Within DFT-LDA, Hf$_{3}$Ge$_{2}$SiN$_{8}$ in #12 (remark: doubtful: it includes the strain energy of another functional's geometry) is found to have an energy of mixing ΔE$_{mix}$ (reference states: Ge$_{5}$SiN$_{8}$ and Hf$_{5}$SiN$_{8}$, both in space group R$\bar{3}$m) of 122.0 meV atom⁻¹.